Crystal & Symmetry & Theory & Result \\
\hline
BaAu2Zn2 intermetallic & I4/mmm & r²SCAN & nearest neighbours (Au–Zn) 2.64 Å; nearest neighbours (Ba–Au) 3.48 Å \\
CaZrSb2 (calcium zirconium antimonide) & R3m & r2SCAN+rVV10 & nearest neighbours (Zr–Sb) 2.92 Å; nearest neighbours (Ca–Sb) 3.15 Å \\
Ag2Zn7 intermetallic & Cmcm & r²SCAN & nearest neighbours (Zn–Zn) 2.67 Å; nearest neighbours (Ag–Zn) 2.71 Å \\
CsMnPuS3 & Cmcm & r2SCAN+rVV10 & nearest neighbours (Mn–S) 2.36 Å; nearest neighbours (Pu–S) 2.79 Å; nearest neighbours (Cs–S) 3.53 Å \\
C10H5BrF6O3S & P-1 & r2SCAN+rVV10 & nearest neighbours (C–H) 1.08 Å; nearest neighbours (C–F) 1.32 Å; nearest neighbours (C–C) 1.33 Å; nearest neighbours (C–O) 1.40 Å; nearest neighbours (O–S) 1.42 Å; nearest neighbours (C–Br) 1.90 Å \\
FrAsCl6 & C2/c & r2SCAN+rVV10 & nearest neighbours (As–Cl) 2.26 Å; nearest neighbours (Fr–Cl) 3.58 Å \\
BaNpHfO6 (barium neptunium hafnium oxide) & P-31c & r2SCAN+U & nearest neighbours (Np–O) 2.07 Å; nearest neighbours (Hf–O) 2.09 Å; nearest neighbours (Ba–O) 2.73 Å \\
ScZrRuRh & F-43m & r²SCAN & nearest neighbours (Sc–Rh) 2.80 Å; nearest neighbours (Sc–Ru) 2.80 Å; nearest neighbours (Zr–Ru) 2.80 Å \\
MnTeO4 & P2_1/c & r2SCAN+U & nearest neighbours (Te–O) 1.87 Å; nearest neighbours (Mn–O) 2.15 Å \\
Mg30NiNbO32 (magnesium nickel niobium oxide) & P4/mmm & r2SCAN+U & nearest neighbours (Mg–O) 2.00 Å; nearest neighbours (Ni–O) 2.11 Å; nearest neighbours (Nb–O) 2.22 Å \\
Y6AuC3 (yttrium gold carbide) & P2_1/m & r²SCAN & nearest neighbours (Y–C) 2.42 Å; nearest neighbours (Y–Au) 2.88 Å \\
SrCaNi2As2 (strontium calcium nickel arsenide) & P-3m1 & r²SCAN & nearest neighbours (Ni–As) 2.32 Å; nearest neighbours (Ca–As) 3.12 Å; nearest neighbours (Sr–Ni) 3.25 Å \\
HfZr2In intermetallic & P4/mmm & r²SCAN & nearest neighbours (Hf–Hf) 3.16 Å; nearest neighbours (In–In) 3.16 Å; nearest neighbours (Zr–Zr) 3.16 Å \\
Li2PdIn intermetallic & F-43m & r²SCAN & nearest neighbours (Li–In) 2.75 Å; nearest neighbours (Li–Li) 2.75 Å; nearest neighbours (Li–Pd) 2.75 Å \\
Sc4Mg3Zr intermetallic & P4/mmm & r²SCAN & nearest neighbours (Sc–Mg) 3.18 Å; nearest neighbours (Sc–Zr) 3.18 Å \\
LaY2Pt intermetallic & Cmcm & r²SCAN & nearest neighbours (Y–Pt) 2.89 Å; nearest neighbours (La–Pt) 3.03 Å \\
CuAu5Si (copper gold silicide) & P4/mmm & r²SCAN & nearest neighbours (Au–Si) 2.55 Å; nearest neighbours (Au–Au) 2.84 Å; nearest neighbours (Cu–Au) 2.84 Å \\
Y2FeNi9 intermetallic & Cmmm & r²SCAN & nearest neighbours (Fe–Ni) 2.40 Å; nearest neighbours (Ni–Ni) 2.40 Å; nearest neighbours (Y–Ni) 2.79 Å \\
KZnAuSe2 (potassium zinc gold selenide) & Cmme & r2SCAN+rVV10 & nearest neighbours (Au–Se) 2.44 Å; nearest neighbours (Zn–Se) 2.49 Å; nearest neighbours (K–Se) 3.51 Å \\
Hf2InP & R-3m & r²SCAN & nearest neighbours (Hf–P) 2.51 Å; nearest neighbours (Hf–In) 3.10 Å \\
MgSn2Bi intermetallic & P2_1/m & r2SCAN+rVV10 & nearest neighbours (Sn–Bi) 3.03 Å; nearest neighbours (Sn–Sn) 3.06 Å; nearest neighbours (Mg–Bi) 3.07 Å \\
HfZr2Ge2 (hafnium zirconium germanide) & P4/mbm & r²SCAN & nearest neighbours (Ge–Ge) 2.64 Å; nearest neighbours (Zr–Ge) 2.76 Å; nearest neighbours (Hf–Ge) 2.81 Å \\
BaAg2SeS & I4cm & r2SCAN+rVV10 & nearest neighbours (Ag–S) 2.52 Å; nearest neighbours (Ag–Se) 2.72 Å; nearest neighbours (Ba–S) 3.04 Å \\
Sr3Zn3Ga intermetallic & C2/m & r²SCAN & nearest neighbours (Zn–Ga) 2.59 Å; nearest neighbours (Zn–Zn) 2.60 Å; nearest neighbours (Sr–Zn) 3.21 Å \\
BaSrMg10 & Pmmm & r²SCAN & nearest neighbours (Mg–Mg) 3.07 Å; nearest neighbours (Sr–Mg) 3.58 Å; nearest neighbours (Ba–Mg) 3.65 Å \\
Sr5In4Bi5 intermetallic & P4nc & r2SCAN+rVV10 & nearest neighbours (In–Bi) 2.89 Å; nearest neighbours (Sr–Bi) 3.29 Å \\
Y2ScSnC (yttrium scandium tin carbide) & P4/mmm & r²SCAN & nearest neighbours (Sc–C) 2.28 Å; nearest neighbours (Y–C) 2.44 Å; nearest neighbours (Y–Sn) 3.34 Å \\
SnNb5Se8 (tin niobium selenide) & C2/m & r²SCAN & nearest neighbours (Nb–Se) 2.52 Å; nearest neighbours (Sn–Se) 3.28 Å \\
MgNiAu2O6 (magnesium nickel gold oxide) & C2/c & r2SCAN+U & nearest neighbours (Au–O) 1.91 Å; nearest neighbours (Ni–O) 1.92 Å; nearest neighbours (Mg–O) 2.00 Å \\
Bi2Ti2O7 & Ima2 & r²SCAN & nearest neighbours (Ti–O) 1.81 Å; nearest neighbours (Bi–O) 2.11 Å \\
Co7Si (cobalt silicide) & Fm-3m & r²SCAN & nearest neighbours (Co–Co) 2.48 Å; nearest neighbours (Co–Si) 2.48 Å \\
Ba2AuIn2 intermetallic & C2/m & r²SCAN & nearest neighbours (Au–In) 2.88 Å; nearest neighbours (Ba–Au) 3.47 Å \\